First-principles data

| compound | symmetry | system | functional | result |
|---|---|---|---|---|
| NiGeTeO6 | P42nm | gap: HSE06, wavelength: 413, thickness: 200 | r2SCAN+U with independent particles and HSE06's gap | spread of the absorption onset energy E_onset between polarisations 0.42 eV; linear absorption coefficient at a wavelength of 413 nm 0.11 per μm; photovoltaic efficiency limit for an absorber thickness of 200 nm 1.1 %; independent-particle electronic dielectric constant 4.10 |
| Sr3GeN3 | R-3 | - | DFT (r2SCAN) | net magnetization 0.00 μ_B/atom |
| Fe2Ni5 | C2/c | (3 1 -2) facet | DFT (r2SCAN) | work function φ 4.68 eV |
| HfPdCu | I4mm | - | the Boltzmann equation for a metal (on r2SCAN's electron-phonon coupling, with PBEsol's spin-orbit correction) | r2SCAN electron mean free path at room temperature, including any spin-orbit correction 10.9 nm; electron-phonon resistivity ρe-ph at room temperature 16.98 micro-ohm cm; r2SCAN resistivity of a square wire of width 8 nm at room temperature, including any spin-orbit correction 29.2 micro-ohm cm; electron transport relaxation time τtr at room temperature (Drude model, r2SCAN, incl. any SOC correction) 14.9 fs; ratio of worst-direction to best-direction resistivity in r2SCAN, after any SOC correction 1.13; lowest principal value of ρe-ph at room temperature from r2SCAN with any correction for spin-orbit interaction 16.31 micro-ohm cm |
| La5AlSi2O13 | Pm | - | Slack's formula on r2SCAN's elastic constants | lattice thermal conductivity estimated with the Slack equation at room temperature 2.4 W/m-K |
| Sr3Ag4Ga4 | Immm | (1 0 3) facet | DFT (r2SCAN) | specific surface energy 0.83 J/m² |
| CaSc2O4 | Pnma | - | r2SCAN+rVV10, averaged at 300 K | avg. mh* 2.20 m₀ |
| wolframite-type InVO4 | P2/c | - | DFT (r2SCAN) | theoretical electronic band gap 1.98 eV |
| Ta3Pd2 | I4/mmm | - | r2SCAN+rVV10 | net magnetization 0.00 μ_B/atom |
| CuCd2GaTe4 | I-42m | - | DFT (r2SCAN) | formation enthalpy -0.43 eV atom⁻¹ |
| HgIn4Te3 | I-42m | - | r2SCAN+rVV10 | net magnetization 0.00 μ_B/atom |
| ordered Ga0.5Al0.5Sb | P-4m2 | temperature: 300, mass of: Al, mass: 69.7 | Boltzmann equation in r2SCAN+rVV10, with Al's mass set to 69.7 | coherence fraction κC/(κP + κC) at room temperature from r2SCAN BTE calculations with one element's mass modified 0.00 %; Γ_4ph/Γ_total of heat-carrying phonons at room temperature (r2SCAN, BTE, mass of one element changed) 23.0 %; phonon mean free path at 50% cumulative lattice thermal conductivity at room temperature (BTE, r2SCAN, one element's mass changed) 637.5 nm; κL along a at room temperature (BTE, r2SCAN, one element's mass modified) 37.52 W/m-K; b-axis lattice thermal conductivity at room temperature (BTE, r2SCAN) with the atomic mass of one element changed 37.52 W/m-K; κph ∥ c (300 K, phonon BTE, DFT-r2SCAN, modified mass for one element) 36.86 W/m-K |
| Sr2Bi2O2S3 | C2/m | - | r2SCAN+rVV10 | wavenumber of the strongest IR band 112 cm-1; IR intensity of the strongest mode 1789 km/mol per formula unit; volume-normalized sum of all IR mode intensities 33.34 km/mol per Å³; fraction of the total IR intensity in the strongest line 27 %; highest Γ-point phonon frequency without LO–TO splitting 585 cm-1 |
| Cu3Mg2SbO6 | R-3c | - | DFT (r2SCAN) | high-frequency dielectric constant ε∞ (r2SCAN) 4.87 |
| Mg2Pd5Sn | Pbam | (0 4 1) facet | DFT (r2SCAN) | work function φ 4.47 eV |
| Ba3AsP2 | P-62m | - | DFT (r2SCAN) | electron-phonon coupling strength calculated with r2SCAN for 0.1 added electrons per atom 0.76; α²F-weighted log-average phonon energy from r2SCAN with 0.1 excess electrons per atom 11.8 meV; r2SCAN-based critical temperature for superconductivity in anisotropic theory under n-type doping of 0.1 electrons per atom 11.9 K; r2SCAN-calculated critical temperature for superconductivity at an electron doping level of 0.1 per atom 5.5 K |
| CaZn(CO3)2 | R-3 | - | DFT (r2SCAN) | aa component of the lattice thermal conductivity tensor at room temperature (BTE with r2SCAN force constants) 4.52 W/m-K; κph(300 K) parallel to b from the Peierls–Boltzmann equation at the r²SCAN level 4.52 W/m-K; phonon thermal conductivity along the c axis at room temperature from r2SCAN Boltzmann transport calculations 3.87 W/m-K; phonon mean-free-path at a normalised accumulated thermal conductivity of 0.5 at room temperature (Peierls–Boltzmann equation, r²SCAN) 14.6 nm; average lattice thermal conductivity κL at room temperature without isotope scattering (Boltzmann transport equation, r2SCAN) 4.33 W/m-K; four-phonon scattering fraction for heat-carrying modes at room temperature from the Boltzmann transport equation with r2SCAN 11.6 % |
| Ni5Se8 | F-43m | - | r2SCAN+rVV10 | shear elastic modulus 29 GPa; tensile modulus 77 GPa |
| GaAlTe3 | Cc | - | DD-r2SCANH with spin-orbit coupling | theoretical electronic band gap 1.41 eV |
| TiTaO4 | I41md | - | r2SCAN+U | volumetric mass density 7.09 g/cm³; signed distance to the hull of all other phases (positive above) -46 meV per atom |
| AgZnGaTe3 | Cm | - | TASK | theoretical electronic band gap 1.00 eV |
| MgCdTe2 | P-4m2 | - | r2SCAN+rVV10 | volumetric mass density 4.79 g/cm³; signed distance to the hull of all other phases (positive above) 3 meV per atom; atomization energy per atom 2.81 eV atom⁻¹ |
| MgNi4Zn8 | I4/mmm | - | DFT (r2SCAN) | volumetric mass density 7.47 g/cm³; signed distance to the hull of all other phases (positive above) 16 meV per atom; atomization energy per atom 2.68 eV atom⁻¹; density of states at the Fermi level 0.38 per eV per atom |
| Sc3MgAg4 | P4/mmm | - | DFT (r2SCAN) | volumetric mass density 6.29 g/cm³; signed distance to the hull of all other phases (positive above) 13 meV per atom; atomization energy per atom 3.41 eV atom⁻¹; density of states at the Fermi level 0.65 per eV per atom |
| Mg3ZnSe4 | P-43m | temperature: 900, bands: hse06, doping: 19 | Boltzmann transport at a constant relaxation time (r2SCAN's bands fitted to HSE06's, with spin-orbit coupling) | S (p = 10¹⁹ cm⁻³, T = 900 K, constant τ) 539 μV K⁻¹; conductivity mass of holes (p = 10¹⁹ cm⁻³, T = 900 K) 1.35 m₀; Nv*K* for 10¹⁹ holes/cm³ at T = 900 K 2.1; maximum p-type power factor at 900 K (τ = 10 fs) 54.6 μW/(cm K²); p-type PF_max (best axis, 900 K, τ = 10 fs) 54.6 μW/(cm K²); best-to-worst-axis S²σ ratio at 900 K, at the hole concentration that maximizes the best-axis S²σ 1.0 |
| MnFeGa | Pnma | - | DFT (r2SCAN) | formation enthalpy -0.16 eV atom⁻¹ |
| GeSb4Se4 | P-3m1 | - | r2SCAN+D4 | mean atomic volume 27.5 Å³/atom |
| Li5BiS4 | P2/m | - | BSE on r2SCAN | linear dichroism in S K-edge XAS 0.32 Mb; E_CBM − E_peak for the first S K-edge XANES peak (BSE) 0.6 eV |
| Bi2Si3O9 | P63/m | temperature: 300 | DFT-PBEsol | PBEsol phonon thermal conductivity in the c direction at room temperature from the Boltzmann transport equation 2.25 W/m-K |
| SrPb2(BO3)2 | P-3 | - | r2SCAN+rVV10 | formation enthalpy -2.32 eV atom⁻¹ |
| PbHg2O4 | C2/m | - | DFT (r2SCAN) | largest eigenvalue of κ_lat (r2SCAN, phonon BTE, T = 300 K) 10.38 W/m-K |
| Ti4NiSb2 | I4/mcm | - | DFT (r2SCAN) | shear elastic modulus 60 GPa; tensile modulus 149 GPa |